Calculated properties

## the reaction Rh(acac)3* → Rh(acac)2* + acac* on Rh(211) precovered with 1.1 acac per nm², 1.78 nm² cell, acac: acetylacetonate
harmonic transition-state theory on RPBE//rev-vdW-DF2 results
remark: DFT didn't follow the whole path; may be too fast, as any rise to the separated fragments isn't counted; the reactant is unbound in this method, so this means little
log10 of the forward rate constant in s⁻¹ at 200 °C: -6.9
log10 of the forward rate constant in s⁻¹ at 300 °C: -3.3
log10 of the forward rate constant in s⁻¹ at 400 °C: -0.8

## alpha-Al2O3, point defect Pt_{i}, net spin 0 μB at charge +4 and 1 μB at charge +3
DD-r2SCAN results
remark: the same atoms are lower as another defect; an unsure charge correction; such values missed their lab check
vertical emission energy for radiative capture of an electron by the defect in charge state +4: 5.13 eV
optical ionization energy (vertical) for electron detrapping from charge +3: 8.91 eV
Eem for hole capture at q = +3 (vertical, if radiative): 1.24 eV
vertical absorption energy for exciting a valence band electron to the defect at charge +4: 5.02 eV

## hydroxylated α-cristobalite SiO2(101) (single silanols, 4.9 OH/nm²), band of the O-H stretch of hydrogen-bonded OH bonded to Si (one mode per cell) at the reacting site after the step O-H* + MoCl5 → O-MoCl4* + HCl, 1.6 nm² cell
r2SCAN+rVV10 results
remark: the product may have lower forms
average bond length for the stretching mode: 0.969 Å
Cartesian interatomic force constant along the bond: 45.3 eV/Å²
hydrogen-to-chlorine distance in the hydrogen bond: 2.27 Å

## Al(C2H5)* + H* → Al* + C2H6* on Al/Ru-terminated RuAl(110)
rev-vdW-DF2 results
aluminum-carbon distance in the activated complex (bond being broken): 2.71 Å
C-H bond length in the transition state (forming bond): 1.49 Å
imaginary frequency of the transition state (magnitude, rigid slab): 899 cm-1
net adsorbate charge at the transition state from Bader analysis: 0.76 e
ZPE correction to Ea,fwd: -0.05 eV

## amorphous ternary oxide containing indium and gallium in a mole ratio of 1 to 2, Ga atom (neighbours O at 1.89, 1.89, 1.91, 2.00 and 2.07 Å; nearest metal Ga at 3.08 Å; 2.56 Å from the defect) at interstitial H (charge +1; as a hydroxyl; nearest metals Ga at 2.3 Å, Ga at 2.5 Å, Ga at 2.6 Å, In at 2.8 Å and In at 2.9 Å)
LAK ΔSCF on r2SCAN geometries results
remark: not checked against measurements; a learned potential made the glass; without the cell's charged background, about 0.2 eV higher per unit of positive charge
Ga 2p BE shift vs. mean Ga BE of the defect-free film: 0.25 eV

## In1 P1 (10-10) [P63mc, no. 186], wurtzite structure, 18.0 Å slab, relaxed in the 1×1 cell, cut between atomic planes 2.41 Å apart, with In and P outermost on both sides, for the P atom 1.45 Å below the outermost atom
r2SCAN results
outward displacement from the ideal bulk position: 0.00 Å
lateral displacement relative to the bulk-terminated position: 0.01 Å
Bader charge: -0.95 e
shortest P-In interatomic distance: 2.531 Å

## reaction SiH3CH3* → CH3* + SiH3* on Co/Si-terminated CoSi(100) precovered with 3.2 Me-amd per nm², 1.56 nm² cell, Me-amd: N,N'-dimethylacetamidinate
harmonic transition-state theory on RPBE//rev-vdW-DF2 results
remark: the layer has a lower arrangement that the search missed
log10 of the reverse rate coefficient in s⁻¹ per surface site at 300 °C, for unit coverages of the reacting species: 1.3
log10 γ (reaction probability per gas-phase collision with the surface, no blocking by the layer, 300 °C): -25.9

## (110) ZnF2, ligand transfer F* + SiHCl(CH3)2 → H* + SiFCl(CH3)2, which hands H to a top Zn atom (originally bonded to 5 F), 1.65 nm² cell
transition-state theory on r2SCAN+rVV10 results
remark: this method missed its lab check on barriers; a lower path may exist; the barrier may be largely the molecule's release from another site
log10 r (r in s⁻¹ per free site) from the gas phase at 1 Torr, 250 °C: -1.9
log10 r (r in s⁻¹ per free site) from the gas phase at 1 Torr, 350 °C: -1.6
log10 k_ads→TS (s⁻¹) at 150 °C, adsorbed state as reactant: -3.3
log10 k_ads→TS (s⁻¹) at 250 °C, adsorbed state as reactant: -0.4
log10 k_ads→TS (s⁻¹) at 350 °C, adsorbed state as reactant: 1.6